Computed values

Compound	Theory	Result
Pt/Pd(111) (ε = −1.2%)	VASP (RPBE)	d-band center relative to the Fermi level -1.94 eV; lowest swap energy with the first subsurface layer 0.02 eV; residual of OH from the linear scaling relationship (LSR) 0.31 eV; overpotential for ORR 0.542 V; HER overpotential η_HER 0.20 V
strained Rh/Ir(111) (+1%) at T = 150 °C	VASP (RPBE)	d-band center relative to the Fermi level -1.77 eV; lowest swap energy with the first subsurface layer -0.01 eV; adsorption energy per adsorbed CO -1.59 eV; C–O stretch frequency of on-top CO 2033 cm⁻¹
Rh3Pd/Os(0001), 0 °C	our DFT code (PBE)	d-band center relative to the Fermi level -2.04 eV; lowest swap energy with the first subsurface layer 0.79 eV; adsorption energy per adsorbed CO -1.73 eV; C–O stretch frequency of on-top CO 2020 cm⁻¹
Rh3Ru/Ru/Pt(111) at +0.5% strain	RPBE	d-band center relative to the Fermi level -1.83 eV; lowest swap energy with the first subsurface layer 0.36 eV; residual of OH from the linear scaling relationship (LSR) -0.17 eV